Computed values

MnRhGa (P63/mmc) by r²SCAN -> σ_abs/V for a small spherical nanoparticle in water at λ = 400–700 nm 20 μm²/μm³, σ_abs/V for a small spherical nanoparticle in water at λ = 700–1350 nm 6.0 μm²/μm³
Ag5 Y2 Zn12 (R-3m) by r²SCAN -> σ_abs/V for a small spherical nanoparticle in water at λ = 400–700 nm 19 μm²/μm³, σ_abs/V for a small spherical nanoparticle in water at λ = 700–1350 nm 3.2 μm²/μm³
Cu1 F1 S2 (C2221) by r2SCAN+rVV10 -> σ_abs/V for a small spherical nanoparticle in water at λ = 400–700 nm 38 μm²/μm³, σ_abs/V for a small spherical nanoparticle in water at λ = 700–1350 nm 6.7 μm²/μm³
Cu1 Rh5 Sc6 (Immm) by r²SCAN -> σ_abs/V for a small spherical nanoparticle in water at λ = 400–700 nm 23 μm²/μm³, σ_abs/V for a small spherical nanoparticle in water at λ = 700–1350 nm 6.1 μm²/μm³
La6 Sb2 Se3 Si1 (C2/m) by r2SCAN+rVV10 -> σ_abs/V for a small spherical nanoparticle in water at λ = 400–700 nm 12 μm²/μm³, σ_abs/V for a small spherical nanoparticle in water at λ = 700–1350 nm 9.2 μm²/μm³
Cu5 La1 Y4 (P4/mmm) by r²SCAN -> σ_abs/V for a small spherical nanoparticle in water at λ = 400–700 nm 27 μm²/μm³, σ_abs/V for a small spherical nanoparticle in water at λ = 700–1350 nm 6.8 μm²/μm³
Zr6ZnAl (P4/mmm) by r²SCAN -> σ_abs/V for a small spherical nanoparticle in water at λ = 400–700 nm 14 μm²/μm³, σ_abs/V for a small spherical nanoparticle in water at λ = 700–1350 nm 3.9 μm²/μm³
Cu1 Ni1 Pd1 Pt1 (P4mm) by r²SCAN -> σ_abs/V for a small spherical nanoparticle in water at λ = 400–700 nm 16 μm²/μm³, σ_abs/V for a small spherical nanoparticle in water at λ = 700–1350 nm 3.3 μm²/μm³
B1 Cr1 Ni1 (C2/m) by r²SCAN -> σ_abs/V for a small spherical nanoparticle in water at λ = 400–700 nm 12 μm²/μm³, σ_abs/V for a small spherical nanoparticle in water at λ = 700–1350 nm 3.3 μm²/μm³
Cr1 Ir2 V1 (P4/mmm) by r²SCAN -> σ_abs/V for a small spherical nanoparticle in water at λ = 400–700 nm 8.3 μm²/μm³, σ_abs/V for a small spherical nanoparticle in water at λ = 700–1350 nm 2.6 μm²/μm³
Au1 Si3 Th2 (P-6m2) by r²SCAN -> σ_abs/V for a small spherical nanoparticle in water at λ = 400–700 nm 15 μm²/μm³, σ_abs/V for a small spherical nanoparticle in water at λ = 700–1350 nm 4.5 μm²/μm³
Cu5In (P4/mmm) by r²SCAN -> σ_abs/V for a small spherical nanoparticle in water at λ = 400–700 nm 25 μm²/μm³, σ_abs/V for a small spherical nanoparticle in water at λ = 700–1350 nm 1.7 μm²/μm³
La5 Sb4 Sn1 (I4/m) by r2SCAN+rVV10 -> σ_abs/V for a small spherical nanoparticle in water at λ = 400–700 nm 13 μm²/μm³, σ_abs/V for a small spherical nanoparticle in water at λ = 700–1350 nm 8.6 μm²/μm³
Rh1 Si2 Ta2 (C2/m) by r²SCAN -> σ_abs/V for a small spherical nanoparticle in water at λ = 400–700 nm 12 μm²/μm³, σ_abs/V for a small spherical nanoparticle in water at λ = 700–1350 nm 4.3 μm²/μm³
Cu8 Hf3 (Pnma) by r²SCAN -> σ_abs/V for a small spherical nanoparticle in water at λ = 400–700 nm 17 μm²/μm³, σ_abs/V for a small spherical nanoparticle in water at λ = 700–1350 nm 4.3 μm²/μm³
Ag2 Sb2 Sr1 (P4/nmm) by r2SCAN+rVV10 -> σ_abs/V for a small spherical nanoparticle in water at λ = 400–700 nm 13 μm²/μm³, σ_abs/V for a small spherical nanoparticle in water at λ = 700–1350 nm 11 μm²/μm³
Pt1 S1 Y2 (R-3m) by r²SCAN -> σ_abs/V for a small spherical nanoparticle in water at λ = 400–700 nm 21 μm²/μm³, σ_abs/V for a small spherical nanoparticle in water at λ = 700–1350 nm 13 μm²/μm³
Fe2 Sc1 Ta1 (P4/mmm) by r²SCAN -> σ_abs/V for a small spherical nanoparticle in water at λ = 400–700 nm 8.9 μm²/μm³, σ_abs/V for a small spherical nanoparticle in water at λ = 700–1350 nm 4.4 μm²/μm³
Ni2PtCu2Zn2 (C2/m) by r²SCAN -> σ_abs/V for a small spherical nanoparticle in water at λ = 400–700 nm 18 μm²/μm³, σ_abs/V for a small spherical nanoparticle in water at λ = 700–1350 nm 4.4 μm²/μm³
Al4 Nb1 Pt5 (Pmmm) by r²SCAN -> σ_abs/V for a small spherical nanoparticle in water at λ = 400–700 nm 19 μm²/μm³, σ_abs/V for a small spherical nanoparticle in water at λ = 700–1350 nm 5.0 μm²/μm³
In2 P1 Pt8 (P4/mmm) by r²SCAN -> σ_abs/V for a small spherical nanoparticle in water at λ = 400–700 nm 12 μm²/μm³, σ_abs/V for a small spherical nanoparticle in water at λ = 700–1350 nm 2.9 μm²/μm³
Ga4 Ni2 Y3 (C2/m) by r²SCAN -> σ_abs/V for a small spherical nanoparticle in water at λ = 400–700 nm 19 μm²/μm³, σ_abs/V for a small spherical nanoparticle in water at λ = 700–1350 nm 5.3 μm²/μm³
Au4 Mg3 Zn1 (P4/mmm) by r²SCAN -> σ_abs/V for a small spherical nanoparticle in water at λ = 400–700 nm 8.0 μm²/μm³, σ_abs/V for a small spherical nanoparticle in water at λ = 700–1350 nm 2.3 μm²/μm³
Y3CSb (P4/mbm) by r²SCAN -> σ_abs/V for a small spherical nanoparticle in water at λ = 400–700 nm 18 μm²/μm³, σ_abs/V for a small spherical nanoparticle in water at λ = 700–1350 nm 8.5 μm²/μm³